optB86b-vdW on r2SCAN geometries run on tetragonal Ti2N [No. 136], migration of the gallium interstitial (remark: not checked against measurements) finished: migration barrier (along [001]) = 0.08 eV, migration barrier (in all three dimensions) = 2.44 eV, solution energy at the highest saddle (against bulk Ga) = 3.73 eV
optB86b-vdW on r2SCAN geometries run on orthorhombic RhSi [No. 62], vacancy-mediated migration of gallium, at a Si lattice site with a paired Si vacancy, cell axes ordered b < a < c (remark: not checked against measurements; activation energies built on it missed their lab check) finished: migration barrier (along [010]) = 0.90 eV, upper bound on the migration barrier (in all three dimensions) = 1.86 eV, top of the highest hop in which the guest moves (above the lowest guest-vacancy pair) = 0.84 eV
RPBE on r2SCAN geometries run on W2C [P-31m], Bi migration by the vacancy mechanism, on W's site, paired with a vacancy of W (remark: not checked against measurements; activation energies built on it missed their lab check) finished: migration barrier (within the (001) plane) = 4.14 eV, upper bound on the migration barrier (in all three dimensions) = 4.80 eV, top of the highest hop in which the guest moves (above the lowest guest-vacancy pair) = 4.14 eV
HSE06 run on wurtzite BeO [P63mc], S migration by the interstitial mechanism, path: the lowest for long-range travel, charge -2 (remark: not checked against measurements) finished: migration barrier = 3.59 eV, migration volume (positive if pressure raises the barrier) = 2.7 Å³, slope of the migration barrier with tensile biaxial strain in the (001) plane = -250 meV/%, slope of the migration barrier with tensile strain under uniaxial stress along [100] (minimum over orientations) = -238 meV/%, slope of the migration barrier with tensile strain under uniaxial stress along [100] (maximum over orientations) = 77 meV/%
HSE06 run on zinc-blende GaSb [F-43m], B migration by the vacancy mechanism, path: the lowest for long-range travel, on Ga's site, paired with a vacancy of Ga, charge -3 (remark: not checked against measurements) finished: migration barrier = 2.75 eV, migration volume (positive if pressure raises the barrier) = 0.0 Å³, slope of the migration barrier with tensile biaxial strain in the (001) plane (minimum over orientations) = -47 meV/%, slope of the migration barrier with tensile biaxial strain in the (001) plane (maximum over orientations) = 51 meV/%, slope of the migration barrier with tensile strain under uniaxial stress along [110] (minimum over orientations) = -33 meV/%, slope of the migration barrier with tensile strain under uniaxial stress along [110] (maximum over orientations) = 77 meV/%
PBEsol run on diffusion of the Ti self-interstitial along the Σ5 (210)[001] symmetric tilt grain boundary in rock-salt TiN (remark: not checked against measurements) finished: migration barrier (along [001]) = 0.39 eV, migration barrier (along [1-20]) = 3.08 eV, migration barrier in the easiest direction minus the bulk's = 0.30 eV, migration barrier in the easiest direction minus the bulk's, plus the segregation energy = -8.20 eV
r2SCAN run on hexagonal MoP [No. 187], vacancy-mediated migration of magnesium, substitutional on the Mo site, paired with V_Mo (remark: not checked against measurements; a structure wasn't relaxed in its final electronic state; a saddle isn't fully relaxed; activation energies built on it missed their lab check) finished: migration barrier (within the (001) plane) = 3.92 eV, upper bound on the migration barrier (in all three dimensions) = 5.45 eV, top of the highest hop in which the guest moves (above the lowest guest-vacancy pair) = 0.98 eV
PBEsol run on diffusion of the pair of substitutional S and a vacancy on Si sites along the coincidence interface of tetragonal MoSi2(110) with Ta-terminated WC-type TaN(0001), coincidence-site match of 4:9 surface cells, θ = 0.1°, TaN strain 2.8%, 2.5% (remark: the same calculation in r2SCAN missed its lab check; an idealized interface) finished: migration barrier (along [-111]) = 2.66 eV, migration barrier (in the plane, perpendicular to [-111]) = 2.80 eV, migration barrier in the easiest direction minus the bulk's = 1.54 eV, migration barrier in the easiest direction minus the bulk's, plus the segregation energy = -0.39 eV
PBEsol on r2SCAN geometries run on hexagonal Os [No. 194], vacancy-mediated migration of sodium, substitutional on the Os site, paired with V_Os (remark: not checked against measurements) finished: migration barrier (within the (001) plane) = 3.09 eV, upper bound on the migration barrier (in all three dimensions) = 3.22 eV, top of the highest hop in which the guest moves (above the lowest guest-vacancy pair) = 0.70 eV, solute-vacancy binding energy (positive if they attract) = 0.49 eV
RPBE on r2SCAN geometries run on orthorhombic NiSi [No. 62], migration of the iridium interstitial, b is the shortest and c the longest lattice vector (remark: not checked against measurements) finished: migration barrier (along [010]) = 2.92 eV, upper bound on the migration barrier (within the (001) plane) = 3.20 eV, upper bound on the migration barrier (in all three dimensions) = 3.21 eV, solution energy at the highest saddle (against bulk Ir) = 3.08 eV, energy of the true interstitial above the lowest form, where it takes a host atom's site = 1.83 eV, migration barrier as a true interstitial, never resting on a host atom's site = 1.57 eV
optB86b-vdW on r2SCAN geometries run on cubic OsAl [No. 221], vacancy-mediated migration of vanadium, from substitutional V on the Os sublattice plus an Os vacancy, the most stable pair having V on an Al site (remark: not checked against measurements; an upper bound; activation energies built on it missed their lab check) finished: migration barrier (in all three dimensions) = 2.85 eV, top of the highest hop in which the guest moves (above the lowest guest-vacancy pair) = 1.83 eV
RPBE on r2SCAN geometries run on hexagonal Ti2AlC [No. 194], vacancy-mediated migration of zirconium, substitutional on the Al site, paired with V_Al (remark: not checked against measurements; an upper bound; activation energies built on it missed their lab check) finished: migration barrier (within the (001) plane) = 0.86 eV, top of the highest hop in which the guest moves (above the lowest guest-vacancy pair) = 0.54 eV
RPBE run on diffusion of the pair of substitutional Zr and a vacancy on Al sites along the Σ5 (310)[001] symmetric tilt grain boundary in CsCl-type IrAl (remark: not checked against measurements; a path might leave an antisite behind) finished: migration barrier (along [1-30]) = 5.24 eV, migration barrier in the easiest direction minus the bulk's = 0.00 eV, migration barrier in the easiest direction minus the bulk's, plus the segregation energy = -1.86 eV
r2SCAN run on zircon-type HfSiO4, migration of the gold interstitial, path: the lowest for long-range travel along one line, charge +1 (remark: not checked against measurements) finished: migration barrier = 0.19 eV, migration volume (positive if pressure raises the barrier) = -0.2 Å³, slope of the migration barrier with tensile biaxial strain in the (001) plane = -14 meV/%, slope of the migration barrier with tensile strain under uniaxial stress along [100] = -7 meV/%
r2SCAN run on diffusion of the interstitial H along the coincidence interface of NiAl(110) with Ru(0001), matched at 8:15 surface cells, rotated by 30°, Ru strained by -0.2% and -2.2% (remark: this method missed its lab check; an idealized interface) finished: migration barrier (along [001]) = 0.48 eV, migration barrier (along [1-10]) = 0.38 eV, migration barrier in the easiest direction minus the bulk's = -0.18 eV, migration barrier in the easiest direction minus the bulk's, plus the segregation energy = -0.78 eV
RPBE run on diffusion of the interstitial N along the coincidence interface of Al3Sc(111) with Ta-terminated WC-type TaN(0001), coincidence-site match of 1:4 surface cells, θ = 0°, TaN strain -1.6%, -1.6% (remark: the same calculation in r2SCAN missed its lab check; an idealized interface) finished: migration barrier (along [10-1]) = 1.13 eV, migration barrier (along [-12-1]) = 1.13 eV, migration barrier in the easiest direction minus the bulk's = 0.23 eV, migration barrier in the easiest direction minus the bulk's, plus the segregation energy = -0.12 eV
PBEsol run on diffusion of the pair of substitutional Mn and a vacancy on Rh sites in bulk CsCl-type RhAl (remark: not checked against measurements) finished: migration barrier = 3.58 eV
PBEsol run on diffusion of the pair of substitutional Ru and a vacancy on Ni sites along the Σ5 (310)[001] symmetric tilt grain boundary in CsCl-type NiAl (remark: not checked against measurements; a lower path may exist) finished: migration barrier (along [001]) = 2.54 eV, migration barrier (along [1-30]) = 4.35 eV, migration barrier in the easiest direction minus the bulk's = -0.86 eV, migration barrier in the easiest direction minus the bulk's, plus the segregation energy = -1.21 eV
optB86b-vdW on r2SCAN geometries run on trigonal Ni2Al3 [No. 164], vacancy-mediated migration of sodium, substitutional on the Al site, paired with V_Al (remark: not checked against measurements; an upper bound; activation energies built on it missed their lab check) finished: migration barrier (within the (001) plane) = 1.85 eV, upper bound on the migration barrier (in all three dimensions) = 2.16 eV, top of the highest hop in which the guest moves (above the lowest guest-vacancy pair) = 1.50 eV
r2SCAN run on wurtzite ZnO [No. 186], migration of the nickel interstitial, path: the lowest for long-range travel within one plane, charge +2 (remark: not checked against measurements) finished: migration barrier = 1.15 eV
PBEsol on r2SCAN geometries run on Ta2N [P-31m], Ir migration by the vacancy mechanism, on Ta's site, paired with a vacancy of Ta (remark: not checked against measurements; activation energies built on it missed their lab check) finished: migration barrier (within the (001) plane) = 3.20 eV, upper bound on the migration barrier (in all three dimensions) = 3.23 eV, top of the highest hop in which the guest moves (above the lowest guest-vacancy pair) = 2.02 eV
r2SCAN run on diffusion of the pair of substitutional Mn and a vacancy on Si sites along the (114)[1-10] symmetric tilt grain boundary in C11b MoSi2 (remark: not checked against measurements) finished: migration barrier (along [1-10]) = 1.94 eV
r2SCAN run on orthorhombic IrSi [No. 62], migration of the titanium interstitial, b is the shortest and c the longest lattice vector (remark: not checked against measurements) finished: migration barrier (along [010]) = 1.31 eV, migration barrier (within the (100) plane) = 1.38 eV, migration barrier (in all three dimensions) = 1.86 eV, solution energy at the highest saddle (against bulk Ti) = 2.30 eV, energy of the true interstitial above the lowest form, where it takes a host atom's site = 0.48 eV, migration barrier as a true interstitial, never resting on a host atom's site = 0.90 eV
optB86b-vdW on r2SCAN geometries run on tetragonal Ti2CN [No. 141], migration of the osmium interstitial, atomically ordered alloy (remark: not checked against measurements) finished: migration barrier (along [100]) = 0.95 eV, migration barrier (in all three dimensions) = 1.23 eV, solution energy at the highest saddle (against bulk Os) = 10.88 eV